DFT results

Compound & System & Functional & Bader charge of Zr (ground state) [e] \\
\hline
bare monoclinic ZrO2(-111) & surface Zr atom (bonded to 6 O, and to Co of the adsorbate; 1.1 Å below the adsorbate-free surface's top heavy atom) beside intact adsorbed CoCp(CO)2, coverage 0.75 per nm² & r2SCAN on r2SCAN+rVV10 geometries & 2.62 \\